{"compound": "hexagonal WSSe", "space_group": "P-6m2", "system": "35% unlike-species pairs, P-6m2 ordering", "method": "PBE+D3(BJ)", "energy relative to the P-6m2 order with 30% unlike pairs [meV/atom]": -1.282}
{"compound": "hexagonal Ga2TeSe", "space_group": "P-6m2", "system": "5% unlike-species pairs, P-6m2 ordering", "method": "PBE+D3(BJ)", "energy relative to the P-6m2 order with 30% unlike pairs [meV/atom]": -0.360}
{"compound": "hexagonal MoSSe", "space_group": "P-6m2", "system": "5% unlike-species pairs, P-6m2 ordering", "method": "PBE+D3(BJ)", "energy relative to the P-6m2 order with 30% unlike pairs [meV/atom]": -0.915}
{"compound": "NbSSe", "space_group": "P-6m2", "system": "P-6m2 order with 5% unlike pairs", "method": "r2SCAN", "remark": "doubtful: it includes the strain energy of another functional's geometry", "energy relative to the P-6m2 order with 30% unlike pairs [meV/atom]": -3.904}
{"compound": "hexagonal NbSeTe", "space_group": "P-6m2", "system": "5% unlike-species pairs, P-6m2 ordering", "method": "PET-OMat-S (machine-learned potential)", "remark": "doubtful: it includes the strain energy of another functional's geometry", "energy relative to the P-6m2 order with 30% unlike pairs [meV/atom]": -7.830}
{"compound": "hexagonal NbSTe", "space_group": "P-6m2", "system": "5% unlike-species pairs, P-6m2 ordering", "method": "r2SCAN", "remark": "doubtful: it includes the strain energy of another functional's geometry", "energy relative to the P-6m2 order with 30% unlike pairs [meV/atom]": -16.46}
{"compound": "trigonal VSeTe", "space_group": "P-3m1", "system": "10% unlike-species pairs, P-3m1 ordering", "method": "PET-OMat-S (machine-learned potential)", "remark": "doubtful: it includes the strain energy of another functional's geometry", "energy relative to the P-6m2 order with 30% unlike pairs [meV/atom]": -18.63}